Computed values

compound & space group & case & method & remark & formation energy from the elements [eV per atom] \\
\hline
GaAl2As3 & Cm & Cm-type order, 44% pairs of dissimilar atoms & GGA-PBEsol & - & -0.39 \\
Nb2S5 & I4/mmm & - & GGA-PBE & doubtful: it includes the strain energy of another functional's geometry & -0.56 \\
ZrGeSi2O8 & Cmm2 & - & MACE-MPA-0 (machine-learned potential) & - & -2.58 \\
Sc2CuS3Se & P-6m2 & - & LDA & - & -1.42 \\